Computed values

Compound  Space group  System  Functional  Remark  Result
supported Sn_6 cluster on NH2- and NH-covered β-Si3N4(10-10) (4.5 and 4.5 per nm², respectively)  -  lowest form found, unreacted with the surface  rev-vdW-DF2  the same calculation in r2SCAN+rVV10 missed its lab check; may include a change of the surface itself  binding energy per atom relative to isolated adatoms (positive = bound) 1.49 eV; energy to remove one atom from the cluster as an isolated adatom 1.87 eV
uncovered (110) face of molybdenum  -  band of the umbrella of CH3 bonded to Al (one mode per cell) at the reacting site after the step AlHMe2 → AlMe2* + H*, 1.1 nm² cell  rev-vdW-DF2  not checked against measurements; the product may have lower forms  out-of-plane IR intensity per cell 2.1 km/mol
the reaction Al(CH3)2(Cp)* → Al(CH3)(Cp)* + CH3* on Al/Ru-terminated RuAl(110)  -  -  rev-vdW-DF2  this method puts whole depositions too far uphill; an adsorbate's ring lies on the surface, and has nearly left its metal  ΔEr (each adsorbed species calculated separately) -0.07 eV
GaN  -  Cd–F complex (Cd(Ga)–F(N)), charge 0, spin 1/2, about C1 symmetry, nucleus: N with 4 Ga at 1.93 to 1.95 Å, 1.94 Å from the atom with the most spin, the lower in isotropic coupling's size of 2 such  HSE06  this charge is never the stable one  integrated p spin density inside the atomic PAW sphere 0.039 electrons
CuAl2  I4/mcm  vacancy-mediated migration of vanadium, on Al's site, paired with a vacancy of Al  PBEsol on r2SCAN geometries  the same calculation in r2SCAN missed its lab check; an upper bound  Ea for diffusion at constant cv 0.69 eV
SiO2/strained-Si0.5Ge0.5(001) (in-plane lattice constant of Si)  -  Si atom (bonded to 3 O at 1.63 to 1.66 Å and 1 Si at 2.56 Å; 1.4 Å from the defect's centre; 3.2 Å into the amorphous SiO2 from the interface) at an O vacancy (charge 0; 2.2 Å into the amorphous SiO2 from the interface) in a stack  r2SCAN ΔSCF on HSE06 geometries  atoms' shifts narrowly missed their lab check; one small model of the interface; the alloy is an ordered stand-in; the frozen core made Si's shifts 12% too large in test molecules  Si 2p core-level shift (CLS) referenced to the same atom in the defect-free cell -0.85 eV
C substituting for Si at the metastable form of the coincidence interface of Si-terminated NiSi2(111) with O-terminated α-quartz SiO2(0001)  -  most stable site, one solute atom per 0.88 nm², matched at 7:4 surface cells, rotated by 19.1°, SiO2 strained by 2.4% and 2.4%  r²SCAN  an idealized interface, with no sites tried inside the SiO2; the partner has distorted; the clean interface may be only metastable  r_min(C–Si) measured from the solute 1.88 angstrom; r_min(C–Ni) measured from the solute 2.25 angstrom; Q_Bader(C solute) -2.31 e; atomic volume of the C solute (Voronoi) 12.5 Å3
hydrolytic cleavage in water of the silicon–fluorine bond on a halogen-etched silicon surface modeled as a Si(SiH3)3–F cluster  -  4 further explicit waters, in pure water, associative path  PBE0-D3(BJ)/SMD//B3LYP-D4  this method missed its lab check; in ωB97M-V/SMD it lies below a neighboring minimum, so is no barrier from that side  G_rel of the 2nd TS (H transfer, 25 °C, reference: reactants at infinite separation) 66.9 kJ mol⁻¹; Gibbs free energy at 25 °C of the 3rd activated complex (Si-F bond scission plus 3 hydrogen transfers) minus that of the isolated reactants 72.6 kJ mol⁻¹
clean GaAs(110) surface  -  Cl atom (in Cl3Si; bonded to Si; one of 6 alike) of the adsorbed product of the step Si2Cl6 → SiCl3* + SiCl3* (SiCl3 = trichlorosilyl), coverage 0.74 per nm²  r2SCAN+rVV10  the product may have lower forms  chlorine–silicon bond length 2.13 angstrom; height relative to the topmost heavy atom of the surface before adsorption 1.7 angstrom
Q³ α-cristobalite SiO2(101) surface (4.9 SiOH nm⁻²)  -  band of the Si-O stretch of OH bonded to Hf and Si (one mode per cell) at the reacting site after the step O-HfCl3* + H → O-HfCl2* + HCl (earlier: HfCl4 binds at O-H and loses Cl as HCl), 1.6 nm² cell  r2SCAN+rVV10  the product may have lower forms  average length of the bonds undergoing the stretching vibration 1.677 angstrom; Cartesian IFC between the bonded atoms in the bond direction 18.3 eV/Å²
InN  -  C on the N site, neutral, 1 unpaired electron  HSE06  rough, as its electronic state depends on the k-points  shortest C–In interatomic distance 2.17 angstrom; k_stretch(C–In) for the nearest In 8.8 eV/Å²; d(C–In) for the 2nd closest In atom 2.18 angstrom; k_stretch(C–In) for the 2nd closest In atom to C 6.8 eV/Å²; 3rd shortest C–In interatomic distance 2.18 angstrom; spring constant for stretching between carbon and the 3rd closest indium atom 5.9 eV/Å²
single germanium atom on the (110) face of copper  -  -  RPBE  not checked against measurements  adsorption energy referenced to the isolated gas-phase atom (negative if bound) -3.877 eV
rutile SnO2  P42/mnm  Cr on the Sn site, charge +2, spin 1, about C2v symmetry, nucleus: O with 1 Cr at 1.88 Å and 2 Sn at 2.13 to 2.16 Å, 1.88 Å from the atom with the most spin, mean of 4 alike  DD-PBE0 on HSE06 geometries  the sign means little, as η is near 1  ¹⁷O quadrupole coupling constant 4.12 MHz
Sr adatom on a free-standing 1H-NbS2 monolayer containing a single top-layer S vacancy  -  -  rev-vdW-DF2  the same calculation in r2SCAN+rVV10 missed its lab check; a site away from the opening is lower  adsorption energy at the most stable site, relative to the isolated atom (positive = bound) 4.45 eV; energy at the most stable site relative to bulk Sr -2.86 eV; energy at the most stable site relative to an adatom on the pristine sheet 0.66 eV
an As dangling bond (backed by three Ga) with added H near the interface of HfO2 on GaAs(110)  -  1.1 Å into the GaAs from interface 2, the lower (110) face of GaAs against HfO2  HSE06  one site in one model  net spin moment, q = 0 0.00 μ_B
RhAl  Pm-3m  vacancy-mediated migration of Ca, on Rh's site, paired with a vacancy of Rh  optB86b-vdW on r2SCAN geometries  not checked against measurements; an upper bound; activation energies built on it missed their lab check  migration energy for three-dimensional diffusion 3.42 eV; maximum saddle-point energy of the dopant-moving jumps, with the lowest dopant–vacancy pair as zero 1.88 eV
antimony at the commensurate interface between Cu(111) and the Ta-terminated (0001) surface of trigonal Ta2N  -  one solute atom per 0.72 nm², matched at 13:9 surface cells, rotated by 13.9°, Ta2N strained by -1.2% and -1.2%  RPBE  the same calculation in r2SCAN missed its lab check; an idealized interface, with no sites tried inside the Ta2N; the conductor would break within itself first  Δ(2γ_int) per solute atom in the Rice-Wang model, solute on the Cu fracture surface (negative = embrittling) -1.16 eV
Si–Si bond rupture in aqueous medium with F⁻ as the etching species (silicon represented by the cluster Si(SiH3)(OH)2–SiH3)  -  no further explicit waters, etchant at 1 mol/L, associative path  ωB97M-V/SMD//B3LYP-D4  this method missed its lab check; the change with temperature is unreliable; with so few waters the barrier may be far off  Gibbs free energy barrier at 80 °C (largest rise from the reactants or any preceding minimum) 15.3 kJ mol⁻¹; decadic logarithm of the Eyring–Polanyi rate per bond in s⁻¹ at 80 °C with etchant at 1 mol dm⁻³ 10.6
HfO2  Pca21  Sr–Ta complex (Sr(Hf)–Ta(Hf)), charge -2, spin 1/2, about C1 symmetry, nucleus: Hf with 7 O at 2.04 to 2.26 Å, 3.46 Å from the atom with the most spin  PBEsol on HSE06 geometries  hardly checked against measurements for such a metal; the electron may be partly the host's own; the isotropic part lacks core polarization  isotropic hyperfine coupling constant of ¹⁷⁷Hf 7.81 MHz; ¹⁷⁷Hf anisotropic hyperfine parameter b (A∥ = a + 2b) 0.37 MHz
amorphous ternary oxide containing indium and zinc in a mole ratio of 5 to 1  -  O atom (bonded to 4 In; 3.29 Å from the defect) at an O vacancy (charge +2; the missing O was bonded to 3 In and 1 Zn; nearest metals Zn at 1.3 Å, In at 2.3 Å, In at 2.4 Å, In at 2.9 Å and Zn at 3.2 Å)  r²SCAN  not checked against measurements; a learned potential made the glass; includes a lasting rearrangement of the glass; without the cell's charged background, about 0.2 eV higher per unit of positive charge; with the core hole its sign may differ  initial-state ΔBE(O 1s) vs. the O mean in the defect-free film 0.39 eV; initial-state O 1s core-level binding energy shift relative to the same atom in the defect-free structure -0.02 eV
amorphous oxide with a metal composition of In:Ga:Zn = 1:3:2  -  Ga atom (bonded to 4 O; to 5 O without the defect; 1.99 Å from the defect) at an O vacancy (charge +2; the missing O was bonded to 1 In, 1 Ga and 2 Zn; nearest metals Ga at 2.0 Å, Zn at 2.1 Å, Zn at 2.5 Å, In at 2.7 Å and Ga at 3.5 Å)  r²SCAN  not checked against measurements; a learned potential made the glass; includes a lasting rearrangement of the glass; without the cell's charged background, about 0.2 eV higher per unit of positive charge; with the core hole its sign may differ  initial-state ΔBE(Ga 1s) vs. the Ga mean in the defect-free film 0.23 eV; initial-state Ga 1s core-level binding energy shift relative to the same atom in the defect-free structure 0.81 eV
amorphous oxide with a metal composition of In:Ga:Zn = 3:1:1  -  In atom (bonded to 5 O; 3.95 Å from the defect) at an O vacancy (charge +2; the missing O was bonded to 4 In; nearest metals In at 2.2 Å, In at 2.4 Å, In at 2.5 Å, In at 2.8 Å and Zn at 3.3 Å)  r²SCAN  such values missed their lab check, which had only other elements; a learned potential made the glass; includes a lasting rearrangement of the glass  ¹¹⁵In C_Q -335 MHz; asymmetry parameter η of the electric field gradient tensor 0.62
interstitial H near the interface of pseudomorphic Al0.25Ga0.75As on GaAs(001)  -  7.0 Å into the GaAs from interface 2, bonded to 1 As + 1 Ga at charge +1, bonded to 1 Ga at charge -1  TASK  one site in one model; shallow levels aren't counted; its depth differs with its charge  thermodynamically stable charge state for EF at the GaAs valence band maximum 1 e; favored charge state under n-type-limit conditions, EF = EC of GaAs -1 e
hydroxylated hexagonal La2O3(0001), with 10.0 OH per nm²  -  reaction O-H* + SiH3(NiPr2) → O-SiH3* + HNiPr2 (first ligand exchange), 1.20 nm² cell  transition-state theory on ωB97M-V//r2SCAN+rVV10  r2SCAN+rVV10 missed its lab check on barriers; a higher saddle may lie on the way  log10 of the rate coefficient in s⁻¹ for crossing the barrier out of the adsorbed state at 100 °C 10.0; log10 of the rate coefficient in s⁻¹ for crossing the barrier out of the adsorbed state at 200 °C 10.6; log10 of the rate coefficient in s⁻¹ for crossing the barrier out of the adsorbed state at 300 °C 11.0; log10 of the rate coefficient in s⁻¹ for crossing the barrier out of the adsorbed state at 400 °C 11.3
short-circuited SrRuO3/PbTiO3/SrRuO3 (001) capacitor with a tetragonal P4mm film and SrO-terminated electrodes  -  17 cation planes thick, ending in TiO2, cubic perovskite SrRuO3 strained to fit the film, abrupt single-domain model, with Nb in place of all the outermost cations at its top interface, polarized away from the top interface, reached by spontaneous reversal from the opposite polarity  PBEsol on r2SCAN+rVV10 geometries  not checked against measurements; sensitive to the k-mesh; carriers spilled into the film in r2SCAN+rVV10, so barriers and fields reflect a pinned band edge, not the interface; electrons in the film probably pin an interface's barrier; sensitive to spin in the reference capacitor; a band edge is near the Fermi level in r2SCAN+rVV10, so carriers may spill into the film in the reference capacitor  shift of the top interface's electron barrier from the stoichiometric interface's (with the stoichiometric capacitor polarized the opposite way) 0.41 eV
ZnO  -  Mg–vacancy complex (Mg(Zn)–V(O)), net spin 1 μB at charge +1 and 0 μB at charge 0  HSE06 + one-dimensional multiphonon theory  one charge is never the lowest (negative U); the pair isn't bound at some charges; from an extrapolated curve; other routes probably dominate; such values missed their lab check badly, and real capture can be far faster  hole-capture cross section of the 0 charge state at 300 K, direct multiphonon process 3.5e-19 cm²; hole-capture cross section of the 0 charge state at 150 K, direct multiphonon process 2.2e-19 cm²; hole-capture cross section of the 0 charge state at 450 K, direct multiphonon process 4.2e-19 cm²; hole trapping coefficient at 300 K via direct multiphonon emission, trap charge state 0 prior to capture 3.1e-12 cm³/s; thermal activation energy of σp near 300 K, hole capture by the defect in charge state 0 0.02 eV
diffusion of the pair of substitutional C and a vacancy on Si sites along the (131) twin boundary in C54 TiSi2  -  with a the shortest axis and c the longest  PBEsol  not checked against measurements  migration barrier along [10-1] 1.42 eV; migration barrier in the plane, perpendicular to [10-1] 1.63 eV; lowest activation energy for migration along the boundary minus that in the bulk 0.19 eV; migration barrier in the easiest direction minus the bulk's, plus the segregation energy -1.30 eV
amorphous oxide with a metal composition of In:Ga:Zn = 1:4:1  -  Zn atom (bonded to 4 O and 1 H; to 5 O without the defect; 1.76 Å from the defect) at an O vacancy holding one H (charge +1; as H on metal; the missing O was bonded to 1 In, 2 Ga and 1 Zn; nearest metals Ga at 1.8 Å, Zn at 2.1 Å, Ga at 2.3 Å, In at 2.4 Å and Ga at 3.5 Å)  r²SCAN  not checked against measurements; a learned potential made the glass; without the cell's charged background, about 0.2 eV higher per unit of positive charge; with the core hole its sign may differ  initial-state ΔBE(Zn 1s) vs. the Zn mean in the defect-free film 0.27 eV; initial-state Zn 1s core-level binding energy shift relative to the same atom in the defect-free structure 0.60 eV
clean m-ZrO2(-111)  -  I atom (in I3Ti; bonded to Ti, and to Zr of the surface) of reacted TiI4 (split into I3Ti (on O and Zr) and I (on Zr)), coverage 0.75 per nm²  HSE06 ΔSCF on r2SCAN+rVV10 geometries  not checked against measurements; other products may be lower  core-level I 3d5/2 binding-energy shift (relative to I bonded to Ti in gaseous titanium tetraiodide) -1.56 eV
GaAl3P4  P-43m  Nb on the Al site, an ordered alloy  G0W0@r2SCAN + r2SCAN relaxation energies  less sure for a partly filled d or f shell; not converged with the cell's size; not checked against measurements  (+1/+2) level relative to the valence band maximum 0.57 eV
GaP  -  Cr on the Ga site, charge 0, spin 3/2, about C3v symmetry, nucleus: P with 4 Ga at 2.35 to 2.36 Å, 5.9 Å from the atom with the most spin, mean of 3 alike  DD-PBE0 on HSE06 geometries  -  integrated spin magnetization in the atom's Voronoi volume 0.004 electrons
SiHCl3 on the bare aluminum (111) surface  -  coverage 0.91 per nm², intact  r2SCAN+rVV10  partly dissociated, with a bond stretched by over 18%; at best metastable, as a reacted form is lower in r2SCAN+rVV10  shortest bond length between an Si atom of the adsorbate and an Al atom of the surface 2.52 angstrom; shortest bond length between an Cl atom of the adsorbate and an Al atom of the surface 2.31 angstrom; maximum adsorption-induced Si–Cl bond length change 0.474 angstrom; maximum adsorption-induced Si–H bond length change 0.015 angstrom